ZrTaTi6 (Amm2) by MACE-MPA-0 (machine-learned potential) => Hill shear modulus 20.78 GPa, E_Hill 59.27 GPa, Poisson's ratio (Voigt–Reuss–Hill average) 0.426, speed of sound (longitudinal, polycrystalline) 5.010 km/s, S-wave velocity of the polycrystalline material 1.793 km/s, elastic Debye temperature θ_D 231.6 K
Mn2Fe3Co2 (Cm) by PET-OMat-S (machine-learned potential) => Hill shear modulus 78.76 GPa, E_Hill 203.8 GPa, Poisson's ratio (Voigt–Reuss–Hill average) 0.293, speed of sound (longitudinal, polycrystalline) 5.691 km/s, S-wave velocity of the polycrystalline material 3.076 km/s, elastic Debye temperature θ_D 456.0 K
MoAgPt (Cmmm) by PET-OMat-S (machine-learned potential) => Hill shear modulus 58.97 GPa, E_Hill 157.6 GPa, Poisson's ratio (Voigt–Reuss–Hill average) 0.336, speed of sound (longitudinal, polycrystalline) 4.183 km/s, S-wave velocity of the polycrystalline material 2.077 km/s, elastic Debye temperature θ_D 274.5 K
Ti8Ru3Cu5 (P4mm) by MACE-MPA-0 (machine-learned potential) => Hill shear modulus 51.12 GPa, E_Hill 136.9 GPa, elastic stiffness constant C11 241.8 GPa, elastic stiffness constant C12 69.94 GPa, elastic stiffness constant C13 120.0 GPa, elastic stiffness constant C33 172.7 GPa